Hf3Ti3GeSi2 (space group P-62m, hexagonal) by DFT (r2SCAN) => compression modulus 149 GPa
TiWCo5NiAl4 (space group Pmmm) by MACE-MPA-0 (machine-learned potential) => compression modulus 199 GPa
W3Ge4 (space group I4/mmm, tetragonal) by PET-OMAD-S (machine-learned potential) => compression modulus 200 GPa
Ba2Ag2ZnO2Te2 (space group I4/mmm, tetragonal) by SevenNet-0+D3(BJ) (machine-learned potential) => compression modulus 57 GPa